DFT results

Formula; Symmetry; Theory; Result
Ag5Zn4Ga; P4/mmm; DFT-r2SCAN; "Ga 4p orbital occupancy per atom 2.5; mean energy of the filled gallium 4p states measured from the Fermi level -3.77 eV"
RbPrTe4; P4/nbm; r2SCAN+rVV10; "Rb 4p orbital occupancy per atom 6.0; DOS-weighted average of E − E_VBM over occupied Rb 4p states -11.77 eV; Pr 5d orbital occupancy per atom 2.0; Te 5s orbital occupancy per atom 1.8; DOS-weighted average of E − E_VBM over occupied Te 5s states -11.27 eV; Te 5p orbital occupancy per atom 4.4"
Rb3Li2TiF9; P-3m1; DFT-r2SCAN; "Rb 4p orbital occupancy per atom 6.0; DOS-weighted average of E − E_VBM over occupied Rb 4p states -7.32 eV; Ti 3d orbital occupancy per atom 1.8; DOS-weighted average of E − E_VBM over occupied Ti 3d states -3.92 eV; F 2p orbital occupancy per atom 5.7; DOS-weighted average of E − E_VBM over occupied F 2p states -2.08 eV"
CaPtCuAl5; Imm2; DFT-r2SCAN; "Pt 5d orbital occupancy per atom 9.1; mean energy of the filled platinum 5d states measured from the Fermi level -4.58 eV; Cu 3d orbital occupancy per atom 9.7; mean energy of the filled copper 3d states measured from the Fermi level -4.11 eV; Al 3p orbital occupancy per atom 2.3; mean energy of the filled aluminum 3p states measured from the Fermi level -3.71 eV"
CoNi2Cu; P4/mmm; DFT-r2SCAN; "Co 3d orbital occupancy per atom 7.7; mean energy of the filled cobalt 3d states measured from the Fermi level -3.07 eV; Ni 3d orbital occupancy per atom 8.9; mean energy of the filled nickel 3d states measured from the Fermi level -2.12 eV; Cu 3d orbital occupancy per atom 9.8; mean energy of the filled copper 3d states measured from the Fermi level -3.00 eV"
Rb3KMg2H8; P-3m1; DFT-r2SCAN; "Rb 4p orbital occupancy per atom 6.0; DOS-weighted average of E − E_VBM over occupied Rb 4p states -10.06 eV; K 3p orbital occupancy per atom 6.0; DOS-weighted average of E − E_VBM over occupied K 3p states -12.40 eV; H 1s orbital occupancy per atom 1.6; DOS-weighted average of E − E_VBM over occupied H 1s states -0.72 eV"
Mn-cordierite (Mn2Al4Si5O18); -; r2SCAN+U; "Mn 3d orbital occupancy per atom 5.2; DOS-weighted average of E − E_VBM over occupied Mn 3d states -1.94 eV; Al 3p orbital occupancy per atom 0.7; DOS-weighted average of E − E_VBM over occupied Al 3p states -4.71 eV; Si 3p orbital occupancy per atom 0.9; DOS-weighted average of E − E_VBM over occupied Si 3p states -5.30 eV"
SrLa3Ru; Cmmm; DFT-r2SCAN; "La 5d orbital occupancy per atom 2.2; mean energy of the filled lanthanum 5d states measured from the Fermi level -1.53 eV; La 4f orbital occupancy per atom 0.2; mean energy of the filled lanthanum 4f states measured from the Fermi level -1.68 eV; Ru 4d orbital occupancy per atom 7.4; mean energy of the filled ruthenium 4d states measured from the Fermi level -2.46 eV"
Y5Rh2Pd; I4/mcm; DFT-r2SCAN; "Y 4d orbital occupancy per atom 1.9; mean energy of the filled yttrium 4d states measured from the Fermi level -2.02 eV; Rh 4d orbital occupancy per atom 8.4; mean energy of the filled rhodium 4d states measured from the Fermi level -2.68 eV; Pd 4d orbital occupancy per atom 9.3; mean energy of the filled palladium 4d states measured from the Fermi level -3.13 eV"
Pd2ZnIn; Fm-3m; DFT-r2SCAN; "Pd 4d orbital occupancy per atom 9.5; mean energy of the filled palladium 4d states measured from the Fermi level -3.30 eV; Zn 3d orbital occupancy per atom 10; mean energy of the filled zinc 3d states measured from the Fermi level -7.57 eV; In 5s orbital occupancy per atom 1.2; mean energy of the filled indium 5s states measured from the Fermi level -6.64 eV"
La3Pd4Ge2; C2/m; DFT-r2SCAN; "Ge 4s orbital occupancy per atom 1.4; mean energy of the filled germanium 4s states measured from the Fermi level -8.59 eV; Ge 4p orbital occupancy per atom 2.9; mean energy of the filled germanium 4p states measured from the Fermi level -2.34 eV"
Ba2AgAu3Sn4; P-4m2; DFT-r2SCAN; "Sn 5s orbital occupancy per atom 1.7; mean energy of the filled tin 5s states measured from the Fermi level -7.21 eV; Sn 5p orbital occupancy per atom 3.2; mean energy of the filled tin 5p states measured from the Fermi level -2.66 eV"
TiNbAuZn; Pmmm; DFT-r2SCAN; "Zn 3d orbital occupancy per atom 9.9; mean energy of the filled zinc 3d states measured from the Fermi level -7.28 eV"
Zr2MoB6; P6/mmm; DFT-r2SCAN; "Zr 4d orbital occupancy per atom 3.0; mean energy of the filled zirconium 4d states measured from the Fermi level -4.20 eV; Mo 4d orbital occupancy per atom 5.0; mean energy of the filled molybdenum 4d states measured from the Fermi level -3.59 eV; B 2p orbital occupancy per atom 2.5; mean energy of the filled boron 2p states measured from the Fermi level -5.44 eV"
AuZnGa2; P21/m; DFT-r2SCAN; "Ga 4p orbital occupancy per atom 2.4; mean energy of the filled gallium 4p states measured from the Fermi level -4.05 eV"
Ag2AsPSe4; P1; r2SCAN+rVV10; "Ag 4d orbital occupancy per atom 9.8; DOS-weighted average of E − E_VBM over occupied Ag 4d states -3.52 eV; As 4s orbital occupancy per atom 1.8; DOS-weighted average of E − E_VBM over occupied As 4s states -10.54 eV; As 4p orbital occupancy per atom 2.9; P 3p orbital occupancy per atom 3.0"